Computed values

DFT-r2SCAN predicts that orthorhombic intermetallic Fe$_{2}$Rh$_{3}$Pd$_{3}$ (Pmmm, #47) has a net magnetic moment μ of 1.20 Bohr magnetons per atom.
DFT-r2SCAN gives orthorhombic manganese palladium telluride (MnPd$_{14}$Te) (Amm2, #38) a ΔE$_{f}$ of -0.12 eV atom⁻¹.
r²SCAN+U gives rhombohedral nickel manganese tin oxide (Ni$_{2}$MnSnO$_{6}$) (R3, #146) a cell volume per atom of 10.2 A^3/atom.
DFT-r2SCAN gives monoclinic intermetallic Sc$_{3}$CoBi (P2$_{1}$/m, #11) a cell volume per atom of 21.8 A^3/atom.
DFT-r2SCAN predicts that tetragonal Li$_{2}$TiIr$_{2}$ZnGa$_{2}$ (P-4m2, #115) has a ΔE$_{f}$ of -0.61 eV atom⁻¹.
DFT-r2SCAN predicts that hexagonal intermetallic Zr$_{3}$Ti$_{2}$Au$_{3}$ (P6$_{3}$/mcm, #193) has a density of states at the Fermi level with spin-orbit coupling of 0.74 per eV per atom.
DFT-r2SCAN predicts that monoclinic intermetallic Ca$_{3}$LaIr$_{2}$ (C2/m, #12) has a σ$_{abs}$/V for a small spherical nanoparticle in water at λ = 400–700 nm of 19 μm²/μm³ and a σ$_{abs}$/V for a small spherical nanoparticle in water at λ = 700–1350 nm of 6.6 μm²/μm³.
DFT-HSE06 predicts that triclinic sodium iron molybdenum oxide (NaFe$_{2}$Mo$_{3}$O$_{12}$) (P-1, #2) has a theoretical E$_{g}$^dir of 1.15 eV.